DFT results

formula & space group & system & functional & remark & result & experimental value \\
\hline
LiScRhSb & No. 216 & neutral Rh_Li, 64-atom host supercell & DFT (LDA) & doubtful: the moment doesn't fit the electron count, so bands are partly filled on this k-mesh & net spin magnetic moment per cell 1.858 Bohr magnetons; maximum site-projected spin moment 0.611 Bohr magnetons & - \\
Nb2VPt & No. 131 & Hf_V, 1 out of 8 & SOGGA11 & doubtful: the cells may be in different spin or electronic states, so their differences needn't come from the stated change & net spin magnetic moment per cell 0.005 Bohr magnetons & - \\
Ga6Al2AsSb7 & P3m1 & neutral As-on-Al antisite (site 1 of 2), 48-atom cell & DFT (r2SCAN) & doubtful & net spin magnetic moment per cell 0.222 Bohr magnetons; maximum site-projected spin moment 0.030 Bohr magnetons & - \\
ZrSn3S7Se & No. 1 & As_S (site 3 of 7), 1 out of 14 & rVV10 & doubtful: the moment doesn't fit the electron count, so bands are partly filled on this k-mesh & net spin magnetic moment per cell 0.750 Bohr magnetons; maximum site-projected spin moment 0.244 Bohr magnetons & - \\
HfSnPt2S8 & No. 8 & Bi_Sn, 1 out of 4 & r²SCAN+D3(BJ) & - & net spin magnetic moment per cell 1 Bohr magnetons; maximum site-projected spin moment 0.138 Bohr magnetons & - \\
Cu2ZnSnO4 & No. 25 & Mg_Cu (site 1 of 2), 1 out of 8 & DFT (LDA) & - & net spin magnetic moment per cell 0.000 Bohr magnetons; maximum site-projected spin moment 0.000 Bohr magnetons & - \\
Li2MnF5 & No. 15 & neutral Vac_F (next to 2 Li and 2 Mn), 32-atom host supercell & r²SCAN+rVV10 & doubtful & net spin magnetic moment per cell 0.386 Bohr magnetons; maximum site-projected spin moment 3.966 Bohr magnetons & - \\
Mg2AgInTe4 & I-42m & Pb substituting for In, 1 in 5 & DFT (LDA) & doubtful: the moment doesn't fit the electron count, so bands are partly filled on this k-mesh & net spin magnetic moment per cell 0.560 Bohr magnetons; maximum site-projected spin moment 0.045 Bohr magnetons & - \\
Fr3Cu3As2 & No. 166 & neutral Vac_As, 32-atom host supercell & DFT-PBEsol & doubtful: the moment doesn't fit the electron count, so bands are partly filled on this k-mesh & net spin magnetic moment per cell 0.751 Bohr magnetons; maximum site-projected spin moment 0.038 Bohr magnetons & - \\
O1-NiO2 & P-3m1 & Co substituting for Ni, 1 in 9 & r²SCAN+rVV10 & - & net spin magnetic moment per cell 1 Bohr magnetons; maximum site-projected spin moment 0.837 Bohr magnetons & - \\
Zr2MoCu & No. 225 & vanadium on the Mo site, 1 out of 8 & DFT-PBEsol & doubtful & net spin magnetic moment per cell 0.696 Bohr magnetons & - \\
Heusler Co2MnGa & Fm-3m & - & r²SCAN-L & - & net spin magnetic moment per cell 33.02 Bohr magnetons; maximum site-projected spin moment 2.750 Bohr magnetons & ordered moment 3 μB (L21, for Mn) \\
UWB4 & Cmmm & Hf substituting for U, 1 in 4 & hybrid DFT (HSE06) & doubtful & net spin magnetic moment per cell 5.142 Bohr magnetons & - \\
VOF3 & - & neutral O vacancy in a sheet, 40-atom cell & DFT-PBEsol & - & net spin magnetic moment per cell 2 Bohr magnetons & - \\
Ba2HgS3 & No. 62 & P_S (site 3 of 3), doped with 8.33% phosphorus & TASK & - & net spin magnetic moment per cell 1 Bohr magnetons; maximum site-projected spin moment 0.310 Bohr magnetons & - \\
ScIn2AlN4 & P2/m & neutral In vacancy (site 1 of 2), 32-atom cell & DFT (LDA) & doubtful: the moment doesn't fit the electron count, so bands are partly filled on this k-mesh & net spin magnetic moment per cell 0.722 Bohr magnetons; maximum site-projected spin moment 0.131 Bohr magnetons & - \\
BaSrGa4O8 & No. 162 & neutral Vac_Ga, 42-atom host supercell & DFT-PBEsol & - & net spin magnetic moment per cell 3 Bohr magnetons; maximum site-projected spin moment 0.578 Bohr magnetons & - \\
Cu2In2SiS6 & No. 9 & neutral Vac_Cu (site 2 of 2), 44-atom host supercell & DFT (r2SCAN) & - & net spin magnetic moment per cell 0.999 Bohr magnetons; maximum site-projected spin moment 0.191 Bohr magnetons & - \\
hafnium trisulfide & No. 11 & Mg_Hf, doped with 12.5% magnesium & mTASK & doubtful: the cells may be in different spin or electronic states, so their differences needn't come from the stated change & net spin magnetic moment per cell 1.989 Bohr magnetons; maximum site-projected spin moment 0.335 Bohr magnetons & - \\
selenium & No. 19 & neutral Li_i, 32-atom host supercell & rVV10 & - & net spin magnetic moment per cell 0.926 Bohr magnetons; maximum site-projected spin moment 0.157 Bohr magnetons & - \\
chalcopyrite CdSiSb2 & - & vanadium on the Si site, 1 out of 8 & SCAN+rVV10 & doubtful: the moment doesn't fit the electron count, so bands are partly filled on this k-mesh & net spin magnetic moment per cell 1.25 Bohr magnetons; maximum site-projected spin moment 1.982 Bohr magnetons & - \\
GaSF & - & Sn_Ga in a sheet, 1 out of 12 & r²SCAN+D3(BJ)-ATM & - & net spin magnetic moment per cell 1 Bohr magnetons; maximum site-projected spin moment 0.174 Bohr magnetons & - \\
calcium metasilicate-walstromite & - & In_Ca (site 3 of 3), 1 out of 6 & BLYP & - & net spin magnetic moment per cell 1 Bohr magnetons; maximum site-projected spin moment 0.519 Bohr magnetons & - \\
Li7VN4 & P42/nmc & neutral V vacancy, 48-atom cell & WC & - & net spin magnetic moment per cell 5 Bohr magnetons; maximum site-projected spin moment 0.727 Bohr magnetons & - \\